Computed values

Calculations on ZrK2F6 (P-62m, #189) with HSE yield a computed energy band gap of 8.97 eV.

With N12-SX, we obtain for CrTi2CN2 (Fmm2, #42) (pressurized to 8 GPa) a computed energy band gap of 0.00 eV.

Calculations on HgZn2Te3 (P1, #1) (uniaxially strained by -1.2% along [001]) with r2SCANh yield a computed energy band gap of 0.98 eV.

Calculations on RuZrTi2N4 (P-6m2, #187) with LDA yield a computed energy band gap of 0.00 eV.

Calculations on SnAg4SiS6 (Cm, #8) with r²SCAN yield a computed energy band gap of 0.31 eV.

With HSE06+D3(BJ), we obtain for TiZrHfS6 (Cm, #8) a computed energy band gap of 1.29 eV.

Calculations on an isolated sheet of TiCl3 with HSEsol yield a computed energy band gap of 2.53 eV.

With DD-PBE0, we obtain for GaNaCl3Br (P1, #1) (fixed AgGaCl3Br cell) a computed energy band gap of 7.39 eV.

Calculations on IrNbSi (Pnma, #62) (fixed ZrIrSi cell) with HSE yield a computed energy band gap of 0.00 eV.

Calculations on Al4PtNiCo4Ir2Ti4 (I-42m, #121) (uniaxially strained by +1% along [001]) with GGA-PBEsol yield a computed energy band gap of 0.00 eV.

With MVS, we obtain for ordered PbSe0.8Te0.2 (P-3m1, #164) a computed energy band gap of 1.28 eV.

With r²SCAN, we obtain for Pt3Cu3Co2 (Pm, #6) (fixed Co2Cu3Ni3 cell) a computed energy band gap of 0.00 eV.

With r²SCAN, we obtain for HfCaN2 (I4_1/amd, #141) a computed energy band gap of 0.50 eV.

In the lab, SrCu2O2 (I41/amd) shows an optical gap of 3.3 eV (tetragonal, direct, approximate). With HSE, we obtain for SrCu2O2 (I41/amd) a computed energy band gap of 3.28 eV.

With B3PW91, we obtain for Sn3Zr2SSe9 (P3m1) a computed energy band gap of 1.33 eV.

Calculations on Ga2STe2 (C2/m, #12) with LDA yield a computed energy band gap of 0.81 eV.